First-principles data

| crystal | case | theory | remark | result |
|---|---|---|---|---|
| Cl-terminated α-cristobalite SiO₂(101) (4.9 Cl/nm²) | reaction MoOCl4 → MoOCl4(Cl)* (in which the surface's Si-Cl bond parts, with what it took from the surface in brackets), lateral cell area 1.63 nm², under 10 Pa of gas | transition-state theory on optB88-vdW//r²SCAN+rVV10 | r2SCAN+rVV10 missed its lab check on sticking probabilities | Arrhenius activation energy Ea with the adsorbed state as initial state, T = 250 °C 1.34 eV; log k (base 10, k in s⁻¹) for the surface reaction from the adsorbed state at 250 °C -1.5; log10 kr (reverse reaction, kr in s⁻¹) at 250 °C 1.4; log₁₀ of the forward reaction rate per surface site (s⁻¹) at 250 °C, back reaction ignored -9.4 |
| bare Cu(111) slab | reaction HfCp2Me2 → HfC11H13* + CH3* (HfCp2Me2 = bis(cyclopentadienyl)dimethylhafnium) at a full inhibitor layer of acetylacetone (enol) (bound by Hacac → C5H7O2* + ½ H2; 2.7 per nm²), less one molecule per cell,, lateral cell area 1.48 nm², under 10 Pa of gas | transition-state theory on rev-vdW-DF2//r²SCAN+rVV10 | not checked against measurements; a lower path may exist; from a constrained structure, not a true saddle; the inhibitors move aside, over an unknown barrier; with estimated vibrations | Arrhenius activation energy Ea with the adsorbed state as initial state, T = 250 °C 1.04 eV; log k (base 10, k in s⁻¹) for the surface reaction from the adsorbed state at 250 °C 2.1; log10 kr (reverse reaction, kr in s⁻¹) at 250 °C 7.4; log₁₀ of the forward reaction rate per surface site (s⁻¹) at 250 °C, back reaction ignored -4.8 |
| hydroxylated (1̄11) surface of monoclinic HfO₂ with terminal and bridging OH coverages of 2.3 and 2.3 nm⁻², respectively | reaction O-H* + HfCp(NMe2)3 → O-Hf(C5H5)(NMe2)2* + HNMe2 (HfCp(NMe2)3 = (cyclopentadienyl)tris(dimethylamido)hafnium), lateral cell area 1.31 nm², under 10 Pa of gas | transition-state theory on r²SCAN+rVV10 | this method missed its lab check on sticking probabilities; a lower path may exist | Arrhenius activation energy Ea with the adsorbed state as initial state, T = 250 °C 0.11 eV; log10 of the frequency factor for reaction of the adsorbed molecule in s⁻¹ at 250 °C 13.9; log k (base 10, k in s⁻¹) for the surface reaction from the adsorbed state at 250 °C 12.9; log10 kr (reverse reaction, kr in s⁻¹) at 250 °C 10.0; log10 of the reaction probability at 250 °C 0.0 |
| bare Ru(0001) | reaction HfCp(NMe2)3 → C11H22HfN3* + H* (by C-H scission; HfCp(NMe2)3 = (cyclopentadienyl)tris(dimethylamido)hafnium) at a full inhibitor layer of 1-octanethiol (bound by OctSH → C8H17S* + ½ H2; 5.7 per nm²), less one molecule per cell,, 1.57 nm² cell, gas at 10 Pa | transition-state theory on optB88-vdW//r²SCAN+rVV10 | not checked against measurements; from a constrained structure, not a true saddle; the inhibitors move aside, over an unknown barrier; the reference layer relaxed to a lower form; with estimated vibrations | Arrhenius activation energy Ea with the adsorbed state as initial state, T = 250 °C 3.97 eV; log k (base 10, k in s⁻¹) for the surface reaction from the adsorbed state at 250 °C -29.9; log10 of the reaction probability at 250 °C -42.3 |
| bare W(110) slab | reaction SiH3(NiPr2) → SiH2(NiPr2)* + H* (SiH3(NiPr2) = (diisopropylamino)silane) at a full inhibitor layer of butanethiol (bound by BuSH → C4H9S* + ½ H2; 6.1 per nm²), less one molecule per cell,, lateral cell area 1.48 nm², under 10 Pa of gas | transition-state theory on r²SCAN+rVV10 | not checked against measurements; from a constrained structure, not a true saddle; the reference layer relaxed to a lower form; the top may be a constrained point on the way into the layer; with estimated vibrations | Arrhenius activation energy Ea with the adsorbed state as initial state, T = 250 °C 1.17 eV; log10 of the frequency factor for reaction of the adsorbed molecule in s⁻¹ at 250 °C 12.1; log k (base 10, k in s⁻¹) for the surface reaction from the adsorbed state at 250 °C 0.8; log10 kr (reverse reaction, kr in s⁻¹) at 250 °C 3.8; log10 of the reaction probability at 250 °C -13.2 |
| bare Mo(110) slab | reaction [C6H5N]H* + Ta(NtBu)(NMe2)3 → [C6H5N]Ta(NtBu)(NMe2)2* + HNMe2 (Ta(NtBu)(NMe2)3 = (tert-butylimido)tris(dimethylamido)tantalum) at a full inhibitor layer of aniline (bound by aniline → C6H6N* + ½ H2; 2.6 per nm²), lateral cell area 1.54 nm², under 10 Pa of gas | transition-state theory on rev-vdW-DF2//r²SCAN+rVV10 | not checked against measurements; with estimated vibrations | Arrhenius activation energy Ea with the adsorbed state as initial state, T = 250 °C 1.41 eV; log k (base 10, k in s⁻¹) for the surface reaction from the adsorbed state at 250 °C -3.9; log10 kr (reverse reaction, kr in s⁻¹) at 250 °C 5.1; log10 of the reaction probability at 250 °C -16.9 |
| bare Co(0001) slab | reaction MoCl5 → MoCl5* (between the inhibitors) at a full inhibitor layer of butanal (bound by butanal → C4H7O* + ½ H2; 6.1 per nm²), less one molecule per cell,, lateral cell area 1.47 nm², under 10 Pa of gas | transition-state theory on rev-vdW-DF2//r²SCAN+rVV10 | not checked against measurements; from a constrained structure, not a true saddle; the adsorbed precursor is ionized, so this holds only at about one per cell; the inhibitors move aside, over an unknown barrier; the reference layer relaxed to a lower form; the top may be a constrained point on the way into the layer; with estimated vibrations | Arrhenius activation energy Ea with the adsorbed state as initial state, T = 400 °C 0.63 eV; log k (base 10, k in s⁻¹) for the surface reaction from the adsorbed state at 400 °C 7.8; log₁₀ of the forward reaction rate per surface site (s⁻¹) at 400 °C, back reaction ignored 2.0 |
| w-CoO(0001) with a bridging OH density of 5.7 × 10¹⁴ cm⁻² (Co native oxide model) | reaction Ru(tmm)(CO)3 → C7H5O3Ru* + H* (by C-H scission, and then H2O leaves to the gas; Ru(tmm)(CO)3 = tricarbonyl(trimethylenemethane)ruthenium) at a full inhibitor layer of (dimethylamino)trimethylsilane (bound by SiMe3(NMe2) + H* → SiC3H9* + C2H7N; 2.8 per nm²), less one molecule per cell,, lateral cell area 1.40 nm², under 10 Pa of gas | transition-state theory on optB88-vdW//r²SCAN+rVV10 | not checked against measurements; this method nearly closes the oxide's gap; with estimated vibrations | Arrhenius activation energy Ea with the adsorbed state as initial state, T = 250 °C 1.15 eV; log k (base 10, k in s⁻¹) for the surface reaction from the adsorbed state at 250 °C 1.2; log10 kr (reverse reaction, kr in s⁻¹) at 250 °C 7.7; Arrhenius activation energy for product desorption into the gas phase at 250 °C 0.68 eV; log10 of the desorption rate constant of the gaseous product in s⁻¹ at 250 °C 10.2; log10 of the reaction probability at 250 °C -8.2 |